According to r2SCAN+rVV10, Y4SbAs2Se (P2/m) has a real part of the dielectric constant at a wavelength of 633 nm of 8.5 and an imaginary relative permittivity (2nk) at 633 nm of 6.1.